Calculated properties

detailed balance with unit sticking on optB88-vdW//rev-vdW-DF2 predicts that Al(CH3)3 adsorbed on Al-terminated Ni2Al3(10-11) (remark: the same calculation in rev-vdW-DF2 missed its lab check on binding energies; some starts fell apart, so it may be short-lived) has a log10 of the desorption rate constant in s⁻¹ (200 °C) of 5.7, a log10 of the desorption rate constant in s⁻¹ (300 °C) of 7.8 and a log10 of the desorption rate constant in s⁻¹ (400 °C) of 9.2.
detailed balance with unit sticking on r2SCAN+rVV10//rev-vdW-DF2 predicts that cyclo-C(CHCH3)CHCHCHCH_ads at the Rh(100) surface (remark: the same calculation in rev-vdW-DF2 missed its lab check on binding energies) has a log10 of the desorption rate constant in s⁻¹ (200 °C) of -29.5, a log10 of the desorption rate constant in s⁻¹ (300 °C) of -21.1 and a log10 of the desorption rate constant in s⁻¹ (400 °C) of -15.2.
detailed balance with unit sticking on optB88-vdW//rev-vdW-DF2 predicts that AlH2(acac) on RuAl(110) terminated by both Al and Ru (acac: acetylacetonate) (remark: the same calculation in rev-vdW-DF2 missed its lab check on binding energies) has a log10 of the desorption rate constant in s⁻¹ (200 °C) of -20.4, a log10 of the desorption rate constant in s⁻¹ (300 °C) of -13.7 and a log10 of the desorption rate constant in s⁻¹ (400 °C) of -9.1.
detailed balance with unit sticking on RPBE//rev-vdW-DF2 predicts that Cu(P(CH3)3)(acac) adsorbed on Al/Cu-terminated θ-CuAl2(101) (acac: acetylacetonate) (remark: the same calculation in rev-vdW-DF2 missed its lab check on binding energies; some starts fell apart, so it may be short-lived) has a log10 of the desorption rate constant in s⁻¹ (200 °C) of 10.0, a log10 of the desorption rate constant in s⁻¹ (300 °C) of 11.5 and a log10 of the desorption rate constant in s⁻¹ (400 °C) of 12.5.
detailed balance with unit sticking on RPBE//rev-vdW-DF2 predicts that Al(CH3CH(CH2)CH3)Cl2 adsorbed on Al-terminated NiAl(100) (remark: the same calculation in rev-vdW-DF2 missed its lab check on binding energies) has a log10 of the desorption rate constant in s⁻¹ (200 °C) of 1.9, a log10 of the desorption rate constant in s⁻¹ (300 °C) of 4.7 and a log10 of the desorption rate constant in s⁻¹ (400 °C) of 6.6.